Calculated properties

Task: estimate the RPBE//rev-vdW-DF2 result for CH3NCH2* → CH3NCH* + H* on the Al-terminated Ni2Al3(10-11) surface.
Answer: activation energy (Ea) relative to the adsorbed reactant state 0.65 eV and transition-state energy relative to the gas-phase reactant -1.12 eV

Task: estimate the r²SCAN+rVV10 result for Mg-doped antipolar orthorhombic Pbca Hf0.5Zr0.5O2 with 3.12% Mg on the cation sites and 1.56% charge-compensating O vacancies on the O sites (clamped to the polar phase's (001) plane at +1% biaxial strain, in its own lowest orientation, one quasi-random Zr16Hf15MgO63 cell).
Answer: ECN of O 3.4 and mean bond length of oxygen atoms 2.141 angstrom

Q: What does G0W0@ωB97X-D3(BJ)//ωB97X-D3(BJ) give for gaseous Cu(nacnac)(OH2) (name: aqua(N,N'-dimethyl-2,4-pentanediiminato)copper) (remark: not checked against measurements)?
A: The negative of the energy of occupied level 25 relative to vacuum, counted from the highest, degenerate levels grouped is 21.8 eV, the negative of the energy of occupied level 26 relative to vacuum, counted from the highest, degenerate levels grouped is 23.1 eV, the negative of the energy of occupied level 27 relative to vacuum, counted from the highest, degenerate levels grouped is 23.6 eV, the negative of the energy of occupied level 28 relative to vacuum, counted from the highest, degenerate levels grouped is 27.2 eV and the negative of the energy of occupied level 29 relative to vacuum, counted from the highest, degenerate levels grouped is 33.5 eV.

Task: estimate the DD-PBE0 on HSE06 geometries result for a C_O-F_O pair in monoclinic zirconium dioxide (space group No. 14) (charge 0, spin 1/2, on the O site with 4 Zr at a mean 2.21 Å and the O site with 3 Zr at a mean 2.09 Å, about C1 symmetry, nucleus: Zr with 5 O at 2.09 to 2.17 Å, 1 F at 2.22 Å and 1 C at 2.24 Å, 2.24 Å from the atom with the most spin) (remark: this charge is never the stable one; the isotropic part lacks core polarization).
Answer: ⁹¹Zr anisotropic hyperfine coupling constant b (A∥ = a + 2b) -12.5 MHz

Q: What does HSE06 on r²SCAN geometries give for α-Ga2O3 (R-3c) with Zr at 3.12% of the Ga positions and a dopant density of 1.3 × 10²¹ /cm³ (periodic array of neutral dopants, at the undoped r2SCAN lattice, no spin-orbit coupling) (remark: not checked against measurements)?
A: The height of the Fermi level above the conduction band bottom for rigid-band doping of the pure crystal to the same free-electron density is 1.294 eV and the g(EF) of the undoped host in the rigid-band model at equal electron concentration is 1.9e+21 per eV per cm³.

Task: estimate the optB88-vdW//rev-vdW-DF2 result for CHC adsorbed on Ir(111) precovered with 5.8 N per nm² (1.03 nm² cell) (remark: the same calculation in rev-vdW-DF2 missed its lab check on clean surfaces; the layer rearranges into a higher form than its reference, and a lower one may exist).
Answer: formation energy w.r.t. CH4(g) + H2(g) 3.63 eV and change in adsorption energy relative to the clean surface (positive = weaker binding) 1.01 eV

Task: estimate the ωB97M-V/SMD//B3LYP-D4 result for the aqueous cleavage of the Si-N bond of Si(NHSiH3)2(NH2)-NHSiH3 (a cluster model of silicon nitride) by HF with H3PO4 (3 further explicit waters, etchant at 1 mol/L, its parts already together, associative path) (remark: this method missed its lab check; ωB97M-V's Si-N barriers are far below those from measured etch rates).
Answer: contribution of the gas-phase electronic energy to Δ‡G at T = 25 °C 144.4 kJ mol⁻¹, ΔΔG‡_solv (continuum model, 25 °C) -129.4 kJ mol⁻¹, ΔZPE‡ at 25 °C 6.9 kJ mol⁻¹, thermal enthalpy term in the activation free energy at 25 °C -4.5 kJ mol⁻¹ and activation entropy term −TΔS‡ at 25 °C 11.6 kJ mol⁻¹

Task: estimate the r²SCAN molecular dynamics result for the recoil ejection of F from the surface of rearranged form of fluorinated β-Ga2O3(010), with terminal F and bridging F (kick 25° from the outward normal at a random open azimuth to the F atom, which has 1 F-Ga bond to the surface and is outermost, 1.37 nm² cell at 0 K, one trajectory after a recoil of 6.078 eV).
Answer: upward displacement of the F atom at 8.54 fs 0.56 angstrom, upward displacement of the F atom at 17.94 fs 1.00 angstrom, upward displacement of the F atom at 35.38 fs 1.55 angstrom and upward displacement of the F atom at 58.34 fs 2.05 angstrom

Task: estimate the transition-state theory on r²SCAN+rVV10 result for an isolated Al adatom on Au(111) under 3% biaxial compressive strain (remark: not checked against measurements; only a scale, as the barrier is under 3 kT).
Answer: jump rate per path along the easiest diffusion direction at 250 °C 3.8e+11 s⁻¹ and jump rate per path along the easiest diffusion direction at 400 °C 6.2e+11 s⁻¹

Q: What does rev-vdW-DF2 give for a 0°-aligned CdCl2-on-SnSe2 heterobilayer shifting laterally from AbC AbC to AbC BcA registry (sites lettered from the bottom, anions in capitals, strained to a common lattice) (remark: not checked against measurements)?
A: The in-plane lattice constant is 3.836 angstrom, the change in the electrostatic potential jump, upper minus lower vacuum is -19.4 mV and the half the magnitude of the change in 2D out-of-plane polarization on switching is 0.086 pC/m.

Q: What does r²SCAN give for C on As's site next to C on As's site in CuAu-I ordered InGaAs2 (space group P-4m2) (In and Ga in alternate (001) planes (the real alloy is mostly random), charge +2, C1 symmetry, local vibrational mode: the 4th highest of 4 found about its light atoms) (remark: may lie within the host's longitudinal optical band)?
A: The change in harmonic wavenumber when both of the defect's carbon-12 atoms are replaced by carbon-13 is -2.4 cm^-1.

Q: What does transition-state theory on r²SCAN+rVV10 with PBEsol's prefactor give for Ir/Pd(100) (single adatom) (remark: this method missed its lab check on barriers; the slab's magnetism may be an artefact)?
A: The jump rate per path along the easiest diffusion direction at 25 °C is 3.8e-10 s⁻¹, the jump rate per path along the easiest diffusion direction at 100 °C is 9.2e-06 s⁻¹, the jump rate per path along the easiest diffusion direction at 250 °C is 0.93 s⁻¹ and the jump rate per path along the easiest diffusion direction at 400 °C is 550 s⁻¹.

Q: What does HSE06-D3(BJ)//r²SCAN+rVV10 give for the reaction O-BiCl2* + Sb(SiMe3)3 → O-BiCl(Sb(SiMe3)2)* + SiMe3Cl (ligand swap with a co-reactant; following O-H* + BiCl3 → O-BiCl2* + HCl; the grafted Bi is bonded to one O of the surface) on α-cristobalite SiO2(101) with single silanols (one OH per surface Si) at 4.9 per nm² (1.63 nm² cell) (remark: not checked against measurements)?
A: The adsorption energy before reaction (negative if bound) is -1.41 eV, the ΔE_rxn from the separated reactants to the separated products is -1.10 eV, the E(adsorbed products) − E(separated reactants), before desorption is -1.43 eV and the energy needed to release the adsorbed product into the gas phase is 0.34 eV.

Task: estimate the transition-state theory on PBEsol result for one adsorbed platinum atom at a step with a triangular microfacet (B type) on the (0001) surface of ruthenium (remark: the same calculation in r2SCAN+rVV10 missed its lab check on barriers).
Answer: hopping rate per path along the step edge, at its foot, at 25 °C 0.55 s⁻¹, hopping rate per path along the step edge, at its foot, at 100 °C 170 s⁻¹, hopping rate per path along the step edge, at its foot, at 250 °C 110000 s⁻¹ and hopping rate per path along the step edge, at its foot, at 400 °C 4.1e+06 s⁻¹

Q: What does r²SCAN give for C on As's site next to C on As's site in cubic BAs (space group F-43m) (charge 0, Cs symmetry, local vibrational mode: the 3rd highest of 12 found about its light atoms) (remark: the structure may be metastable in r2SCAN; a nearby empty level may soften the modes too much; further local modes may be missing)?
A: The change in harmonic wavenumber when both of the defect's carbon-12 atoms are replaced by carbon-13 is -20.2 cm^-1.

Task: estimate the r²SCAN+rVV10 result for one N atom on freestanding h-BN monolayer with a V_B defect having its 3 rim sites occupied by substitutional O (remark: r2SCAN+rVV10 missed the one such barrier measured; the highest hop lies on one face, not in the crossing; the atom probably desorbs more easily than it passes; the top is a crossing of two spin states, not a saddle; changing places with one of the sheet's atoms may be far easier; a lower state that displaces an atom of the sheet isn't counted).
Answer: activation energy for passage through the sheet from the lowest-energy site 1.30 eV